First-principles data

Al2O3(1-102) (α phase, clean surface), O atom (bonded to H and C, and to Al of the surface) of intact adsorbed acetic acid, coverage = 0.82/nm2 | HSE06 ΔSCF on r2SCAN+rVV10 geometries (remark: not checked against measurements; at best metastable, as a reacted form is lower) | O 1s CLS vs. gaseous AcOH (O site bonded to H and C): -1.58 eV